## CuGeAsSe in #160
DFT-PBEsol results
formation energy: -0.13 eV/atom

## Al5IrFe4 in #123
SevenNet-l3i5 (machine-learned potential) results
formation energy: -0.50 eV/atom

## Cd3SnZnTe5 in R3m
DFT-r2SCAN results
remark: doubtful: it includes the strain energy of another functional's geometry
formation energy: -0.34 eV/atom

## Au2VNb3 in #2
MS-B86bl results
remark: doubtful: it includes the strain energy of another functional's geometry
formation energy: -0.15 eV/atom

## Ga3In2As4Sb in #160
DFT-r2SCAN results
formation energy: -0.35 eV/atom

## MoNaRbF6 in #149
WC results
remark: doubtful: it includes the strain energy of another functional's geometry
formation energy: -2.65 eV/atom

## CdAgY in #12
DFT-HSE06 results
remark: doubtful: it relaxed to a cell whose proportions differ from the given one's by over 8%
formation energy: -0.33 eV/atom

## ZnAl2Te4 in P-42m
DFT-HSE06 results
formation energy: -0.60 eV/atom